Q: What does r2SCAN on HSE06 geometries give for the lithium–titanium complex (Liᵢ–Ti_Hf) in monoclinic hafnium(IV) oxide in P2₁/c, No. 14 (charge 0, spin 1/2, about C1 symmetry, nucleus: O with 2 Hf at 2.04 to 2.12 Å, 1 Li at 2.10 Å and 1 Ti at 2.12 Å, 2.12 Å from the atom with the most spin) (remark: in a test radical the isotropic part was over 25% off the all-electron value)?
A: The isotropic ¹⁷O hyperfine constant A_iso is -0.35 MHz and the axial component of the ¹⁷O hyperfine tensor, (A∥ − A_iso)/2 is -2.37 MHz.

Q: What does PBEsol on HSE06 geometries give for the lanthanum–lanthanum complex (La_Al–La_Al) in corundum (aluminum(III) oxide) (charge -1, spin 1/2, about C1 symmetry, nucleus: O with 4 Al at 1.87 to 2.04 Å, 3.04 Å from the atom with the most spin)?
A: The isotropic ¹⁷O hyperfine constant A_iso is -35.1 MHz, the axial component of the ¹⁷O hyperfine tensor, (A∥ − A_iso)/2 is -0.53 MHz, the ¹⁷O quadrupole coupling constant is 1.75 MHz and the local spin population from Voronoi analysis is 0.016 electrons.